Computed values

formula & system & method & remark & integrated s spin density within the atom's PAW sphere [electrons] & p-orbital spin population in the atom's PAW sphere [electrons] & net spin of d character in the atom's projector augmented-wave sphere [electrons] \\
\hline
a-InGaZnO₄ (low density, 5.24 g/cc) & Ga atom (neighbours O at 1.82, 1.84 and 1.86 Å; nearest metal Zn at 3.13 Å; 1.84 Å from the defect) with the most spin in its sphere at an O vacancy (charge +1; the missing O was bonded to 1 Ga and 2 Zn; nearest metals Ga at 1.8 Å, Zn at 2.0 Å, Zn at 2.2 Å, Zn at 3.0 Å and Ga at 3.6 Å) & r2SCAN meta-GGA & a learned potential made the glass; this form is never the stable one in HSE06 & 0.070 & 0.080 & 0.011 \\